We ran PBEsol on a Zn-for-Nb substitution (Zn_Nb) in KNbO3 [Pm] (site fraction 1/8) (remark: doubtful) and found that its net spin moment of the cell is 2.986 μB and its largest spin moment on one atom is 0.372 μB.
When Pd5Cu7 [C2/m] is calculated with PET-OMAD-S (machine-learned potential), the bulk modulus is 169 GPa.
When Hf5Se4(110) surface [I4/m] (t_film = 21.9 Å) is calculated with HSE12 (remark: doubtful: it includes the strain energy of another functional's geometry), the surface energy is 0.63 J/m².
When an As-for-Si substitution (As_Si) (5-fold site) in Ba2Au4AgSi3 [C222] (site fraction 1/9) is calculated with r²SCAN+SOC (remark: doubtful: it includes the strain energy of another functional's geometry), the substitution energy is -0.69 eV.